Within DFT-LDA, half-Heusler HfRhBi (remark: without LO-TO splitting) is found to have a top zone-centre optical mode of 192 cm^-1.

Within GGA-PBEsol, YInSe3 (yttrium indium selenide) (space group Pnma) (remark: without LO-TO splitting) is found to have a top zone-centre optical mode of 214 cm^-1.

NaLi4NBr2 (space group R-3m) was studied in PBE0-1/3 (remark: without LO-TO splitting), where its top zone-centre optical mode equals 702 cm^-1.

Within r²SCAN, Zn4O3S (space group I-42m) (at 12 GPa) (remark: without LO-TO splitting) is found to have a top zone-centre optical mode of 568 cm^-1.